r2SCAN+U predicts that Ca2Ni2O5 (space group Pbam) has a ρλ along the worst axis of 92.4 ×10⁻¹⁶ Ω m² and a degree of spin polarization of the current of 100 %. r2SCAN predicts that Ga3Pd2Sr3 (space group Cmcm) has a ρλ along the worst axis of 78.6 ×10⁻¹⁶ Ω m². r2SCAN predicts that Ba3Pt4Zn7 (space group C2/m) has a ρλ along the worst axis of 49.6 ×10⁻¹⁶ Ω m². r2SCAN gives B2Co5Mg2Mo (space group P4/mbm) a ρλ along the worst axis of 61.9 ×10⁻¹⁶ Ω m² and a degree of spin polarization of the current of 24 %. r2SCAN gives Pd3Sn2As (space group Cmc21) a ρλ along the worst axis of 23.5 ×10⁻¹⁶ Ω m². r2SCAN gives GePrSc (space group I4/mmm) a ρλ along the worst axis of 73.3 ×10⁻¹⁶ Ω m² and a degree of spin polarization of the current of 62 %. r2SCAN gives Al3Co8Fe4Si (space group R-3m) a ρλ along the worst axis of 16.4 ×10⁻¹⁶ Ω m² and a degree of spin polarization of the current of 100 %. r2SCAN gives Ag5RbSe3 (space group P4/nbm) a ρλ along the worst axis of 786 ×10⁻¹⁶ Ω m². r2SCAN+rVV10 predicts that Te4TiZr (space group P2/m) has a ρλ along the worst axis of 79.3 ×10⁻¹⁶ Ω m². r2SCAN gives Mo2NiTi2 (space group I4/mmm) a ρλ along the worst axis of 24.1 ×10⁻¹⁶ Ω m². r2SCAN predicts that CrTiW (space group I4mm) has a ρλ along the worst axis of 16.1 ×10⁻¹⁶ Ω m² and a degree of spin polarization of the current of -4 %. r2SCAN predicts that Ir3Si2Y (space group Imma) has a ρλ along the worst axis of 40.8 ×10⁻¹⁶ Ω m².